Computed values

When P_S (site 2 of 3) in In6 S3 Se2 Te1 in P3m1 (1 in every 9 substituted) is calculated with r2SCAN+D3(BJ), the ΔE_sub is 1.9 eV. We ran r2SCAN meta-GGA on Ta substituting for Ge in GeBi2Te4 in R-3m (1 in 4) (remark: doubtful: it includes the strain energy of another functional's geometry) and found that its ΔE_sub is 1.1 eV. When Sn_P (site 2 of 6) in B2 Ga1 P3 in Cm (1 in every 12 substituted) is calculated with r2SCAN+D3(BJ), the ΔE_sub is 2.4 eV. We ran GGA-PBEsol on Na substituting for Ca (next to 4 Ca and 12 Pt) in Ca3Pt8In in Cm (1 in 9) and found that its ΔE_sub is 1.6 eV.